Simulation summary

Compound  Space group  Case  Method  Remark  Result
monoclinic Sr$_{2}$Pt$_{2}$Sn  C2/c, #15  (100) surface, 9.8 Å thick  rev-vdW-DF2  -  electron work function 2.89 eV
open-framework Si (Si24)  -  substitutional niobium dopant (site 2 of 3), site fraction 1/36  MS-B86bl  doubtful: it includes the strain energy of another functional's geometry  substitution energy 3.29 eV